{"compound": "Ba4Sn2Bi5", "space_group": "No. 2", "system": "neutral interstitial O, 33-atom cell", "method": "GGA-PBEsol", "largest displacement of a host atom [Å]": 0.506}
{"compound": "LaYAgZn", "space_group": "No. 99", "method": "HSE", "DOS near EF (about ±0.4 eV) [states/eV per atom]": 0.716}
{"compound": "Ca2MgPd4Sb3", "space_group": "P-4m2", "system": "neutral Mg-on-Pd antisite (site 2 of 3), 30-atom cell", "method": "r²SCAN", "DOS near EF (about ±0.4 eV) [states/eV per atom]": 0.375}
{"compound": "Ca6Cu6AsP3Sb2", "space_group": "No. 174", "method": "r²SCAN", "ΔH_mix relative to Ca3Cu3As2Sb (P-62m) and Ca3Cu3P2Sb (P-62m) [meV atom⁻¹]": 0.479}
{"compound": "CaYRhGa(010) slab", "space_group": "No. 38", "system": "6.0 Å film", "method": "GGA-PBEsol", "DOS near EF (about ±0.2 eV) [states/eV per atom]": 0.939}
{"compound": "CsBH4", "space_group": "No. 216", "lab value": "CsBH4 (Fm-3m): formation enthalpy = -264 kJ/mol (298 K)", "method": "rev-vdW-DF2", "formation energy from the elements [eV atom⁻¹]": -0.4}
{"compound": "Cd4HgZn2S7", "space_group": "No. 8", "system": "P substitutional on S (site 3 of 7), 1 in 21", "method": "HSE", "calculated largest spacing between adjacent energy levels near the Fermi level [eV]": 1.832, "calculated occupied-unoccupied gap [eV]": 0.000}
{"compound": "Tl2SeI4", "space_group": "I4/mmm", "system": "(101) surface, 11.7 Å film", "method": "GGA-PBEsol", "IP [eV]": 5.2}